Simulation summary

* methylated amorphous SiO2 as a model for SiOCH, with 2.8 Si–CH3 nm⁻² and 1.4 OH nm⁻², reaction O-[C4H12NSi]* + Ru(EtCp)2 → O-Ru(EtCp)* + [C4H12NSi]EtCp (Ru(EtCp)2 = bis(ethylcyclopentadienyl)ruthenium) at a full inhibitor layer of bis(dimethylamino)dimethylsilane (bound by SiMe2(NMe2)2 + H* → SiC4H12N* + C2H7N; 0.7 per nm²), 1.45 nm² cell: r2SCAN+rVV10 (remark: not checked against measurements; one patch of a glass that a learned potential made; the slab may have a lower form) reaction energy (from the separated reactants to the adsorbed products) 2.95 eV, reaction energy (from the separated reactants to the separated products) 3.64 eV
* F–P bond cleavage in adsorbed PF on Rh(211), leaving F* and P*: rev-vdW-DF2 (remark: not checked against measurements) reaction energy (each species adsorbed separately) 0.00 eV
* dissociation of adsorbed WCl6 into WCl5* and Cl* on Si-terminated t-WSi2(112) (tetragonal): optB88-vdW//rev-vdW-DF2 (remark: this method puts whole depositions too far uphill) reaction energy (each species adsorbed separately) -1.46 eV
* SiHCH3* dissociation into SiCH3* and H* on the Si-terminated C49-TiSi2(021) surface (a < c < b): RPBE//rev-vdW-DF2 (remark: not checked against measurements) reaction energy (each species adsorbed separately) -0.47 eV
* W (110) surface, no adsorbates, etch step HCl(g) → Cl (on 3 W) + H (on 3 W) (HCl breaking its H-Cl bond), 1.13 nm² cell: rev-vdW-DF2//r2SCAN+rVV10 (remark: not checked against measurements) reaction energy (from the separated reactants to the product) -2.68 eV
* the reaction Mo(NH2)(CO)2* → Mo(CO)2* + NH2* on Mo/N-terminated β-Mo2N(001): rev-vdW-DF2 (remark: this method puts whole depositions too far uphill; the surface itself rearranges) reaction energy (each species adsorbed separately) 0.29 eV
* HfO2 in the amorphous state, reaction Hf-O + HBr → Hf-Br + H-O of one molecule with one Hf-O bond, at one 2.12 Å bond picked as typical, with the attacked Hf bonded to 6 O, and the leaving O to 4 Hf at angles of 89°, 102° and 137° to the bond: PBE0-D3(BJ) on r2SCAN+rVV10 geometries (remark: the same calculation in r2SCAN+rVV10 missed its lab check on reaction energies; a learned potential made the glass; other bonds change too; the search is unsure in glasses with a metal; the molecule falls apart with no barrier) reaction energy (from the free gas and the empty glass, negative if favourable) 2.27 eV
* decomposition of surface-bound CH3CH2C(O)CHCCHCHCH to surface-bound CH3CHC(O)CHCCHCHCH and hydrogen adatom on Ru(0001): r2SCAN+rVV10//rev-vdW-DF2 (remark: not checked against measurements) reaction energy (each species adsorbed separately) -0.67 eV